Computed values

clean W(110), surface W atom (bonded to 10 W, and to 2 C and Hf of the adsorbate; 0.1 Å above the adsorbate-free surface's top heavy atom) beside reacted HfCp2Me2 (split into C10H10Hf (on W) and 2 × CH3 (on W)), surface coverage 0.88 nm⁻²
functional: r²SCAN ΔSCF on r²SCAN+rVV10 geometries
remark: its lab check passed, but had no case like this; other products may be lower
W 4f7/2 core-electron binding energy (CEBE) from EF on a scale anchored to one measured line: 31.30 eV
ΔBE(W 4f7/2) vs. the substrate peak: -0.09 eV
initial-state contribution to the W 4f7/2 core-level shift relative to the substrate peak: 0.01 eV
W 4f7/2 core-level shift from the substrate line (final-state part only): -0.10 eV

the gas-phase dissociative ionization e⁻ + SnCl2(thf) → SnCl(thf) + Cl⁺ + 2 e⁻, thf: tetrahydrofuran
functional: B2GP-PLYP-D3(BJ)//ωB97X-D3(BJ)
remark: not checked against measurements
minimum energy thermochemically required for the reaction at 0 K: 17.00 eV

AlH(N(CH3)2)2 on the Al/Co-terminated CoAl(110) surface
functional: rev-vdW-DF2
remark: some starts fell apart, so it may be short-lived
Al–H bond length in the adsorbate: 1.90 Å

two-layer H-MoTe2 slab with parallel orientation and AbA-BcB stacking order, biaxial strain ε = -2%, site order: bottom to top, uppercase = anion
functional: HSE06 on r²SCAN+rVV10 geometries
remark: not checked against measurements
valence band splitting at the K point (top two bands): 49 meV
electrostatic potential offset Δφ of the upper layer relative to the lower (averaged over atomic positions): -39.5 mV

reaction Si(SiH3)(OH)2-SiH3 + NH2O⁻ (Si-Si cleavage, aqueous, Si cluster model), associative pathway, 3 additional explicit waters, etchant concentration 1 mol/L
functional: r²SCAN-D4/SMD//B3LYP-D4
remark: this method missed its lab check; the change with temperature is unreliable
log10 of the reaction rate per bond in 1/s from the Eyring equation at 80 °C with 1 M etchant: 7.4

two-atom system of uncharged Mg and Zn in free space, lowest electronic state identified
functional: scalar-relativistic r²SCAN
energy gap between the two lowest electronic configurations found at 1.8 Å: 0.02 eV
energy gap between the two lowest electronic configurations found at 2 Å: 0.37 eV
energy gap between the two lowest electronic configurations found at 2.2 Å: 0.69 eV
energy gap between the two lowest electronic configurations found at 2.4 Å: 0.99 eV

V_Ru on RuSi(210) (CsCl prototype, Si termination), ideal bulk truncation, energetically most favorable termination
functional: RPBE + transition-state theory with r²SCAN vibrations
remark: the same calculation in r2SCAN missed its lab check on pure metals' adatoms; this ideal face wouldn't be stable in equilibrium
log10 D_defect (cm²/s) at 300 °C, ∥ [001]: -9.5

surface reaction SiCl3CH3_ads → CH3_ads + SiCl3_ads on Mo3Si(110), Si termination
functional: optB88-vdW//rev-vdW-DF2
remark: the same calculation in rev-vdW-DF2 missed its lab check; only an estimate, as no saddle converged; further bonds break past the saddle
Ea from the adsorbed reactant: 1.40 eV
apparent activation barrier, referenced to the gas-phase reactant: 0.82 eV

Al2Cu (space group I4/mcm), freestanding 0.75 nm thick membrane with (101) surface orientation, made, 12-atomic-layer slab, Al-terminated on both sides, unrelaxed spacing of 0.34 Å to the subsurface Cu layer
functional: DFT-r2SCAN
N(EF): 0.297 states/(eV atom)

silicon (100) surface in the 2×1 reconstruction with one hydrogen atom bonded to each dimer atom, O atom (in C11H21O2; bonded to H and C; donating an H bond to O) of reacted 2,2,6,6-tetramethyl-3,5-heptanedione (enol) (turned into C11H21O2 (with H from the slab, on Si)), surface coverage 0.42 nm⁻²
functional: r²SCAN ΔSCF on r²SCAN+rVV10 geometries
remark: its lab check passed, but had no case like this; other products may be lower
EB(O 1s) (adsorbate-free surface E_vac = 0, calibrated to one experimental line): 537.26 eV

rhombohedral MoS2, arsenic-for-molybdenum substitution, under the most favourable growth conditions for the dopant, Δμ_As = -0.43 eV and Δμ_Mo = -2.97 eV relative to the elemental phases
functional: r²SCAN+rVV10 with HSE06 band edges
remark: not checked against measurements
formation energy at the VBM for charge state +1: 3.47 eV
formation energy at the VBM for charge state 0: 3.33 eV
formation energy at the VBM for charge state -1: 3.63 eV
formation energy at the VBM for charge state -2: 4.99 eV
energy of defect formation with the Fermi level at the gap centre: 2.91 eV

gas-phase reaction AlBr3 + H2S → AlBr2(SH) + HBr
functional: ωB97M-V//PBE0-D3(BJ)
remark: not checked against measurements
298 K reaction enthalpy: 40.5 kJ/mol
Gibbs free energy of reaction at 298 K and 1 bar: 38 kJ/mol
Gibbs free energy of reaction at 500 K and 1 bar: 36 kJ/mol
Gibbs free energy of reaction at 700 K and 1 bar: 34 kJ/mol